Calculated properties

We ran DFT (PBEsol) on the band of the torsion of OH bonded to Si (one mode per cell) at the reacting site after the step O-H* + Si(nPr)(OMe)3 → O-Si(nPr)(OMe)2* + MeOH on α-cristobalite SiO$_2$(101) surface with 4.9 single silanol groups per nm² (supercell cross-section 1.6 nm²) (remark: not checked against measurements; the product may have lower forms; rough, from few k-points) and found that its integrated IR absorption intensity per cell, summed over both in-plane polarisations is 61 km/mol.